SevenNet-0 (machine-learned potential) gives Ba4NiTaO8 (space group Cmmm) (remark: without LO-TO splitting) a highest Γ-point phonon frequency of 716 cm^-1. GGA-PBEsol gives Hg4S3Se (space group P-4m2) (remark: without LO-TO splitting) a highest Γ-point phonon frequency of 261 cm^-1. PET-OMat-S (machine-learned potential) predicts that the Ni-Pd-Cu-In compound Ni2PdCuIn2 (space group P-6m2) (remark: without LO-TO splitting) has a highest Γ-point phonon frequency of 226 cm^-1. PET-OMat-S (machine-learned potential) gives ZnAl2Se2S2 (space group P-4) (remark: without LO-TO splitting) a highest Γ-point phonon frequency of 431 cm^-1. GGA-PBEsol gives B2PN (space group I-42d) (remark: without LO-TO splitting) a highest Γ-point phonon frequency of 924 cm^-1. GGA-PBEsol gives SrGaSiH (space group P3m1) (-2.4% (10-10) biaxial strain) (remark: without LO-TO splitting) a highest Γ-point phonon frequency of 1120 cm^-1. GGA-PBEsol predicts that zinc gallium aluminum sulfide (ZnGaAlS4) (space group I-4) (pressure: 1 GPa) (remark: without LO-TO splitting) has a highest Γ-point phonon frequency of 455 cm^-1. EAM (force field) gives the Fe-Pt-Ni compound Fe5Pt6Ni (space group Cmmm) (remark: without LO-TO splitting) a highest Γ-point phonon frequency of 235 cm^-1. PET-OMAD-S (machine-learned potential) predicts that B3Al3As2Sb4 (space group P3m1) (remark: without LO-TO splitting) has a highest Γ-point phonon frequency of 589 cm^-1. PET-OMAD-S (machine-learned potential) predicts that BaZnPbGa2 (space group Imm2) (remark: without LO-TO splitting) has a highest Γ-point phonon frequency of 196 cm^-1. MACE-MPA-0 (machine-learned potential) gives Zr4VCrN6 (space group C2/m) (remark: without LO-TO splitting) a highest Γ-point phonon frequency of 866 cm^-1. PET-MAD-S 1.6 (machine-learned potential) predicts that Mg2SnS2Te (space group P3m1) (remark: without LO-TO splitting) has a highest Γ-point phonon frequency of 317 cm^-1.